MACE-MPA-0 (machine-learned potential) predicts that BaCa2OPb (space group P4/mmm, #123) has a V/N of 27 A^3/atom. r²SCAN+D4 predicts that H6Na2O10SSe (space group P1, #1) has a theoretical band-gap energy of 4.8 eV. WC predicts that a 2D form of ClCr2I5 (remark: doubtful) has an E_vac − E_VBM of 5.9 eV. MACE-MPA-0 (machine-learned potential) gives epsilon-FeSi (space group P2_13, #198) a formation enthalpy of -0.5 eV/atom. As measured, it has a formation enthalpy of -0.3985 eV/atom (298 K).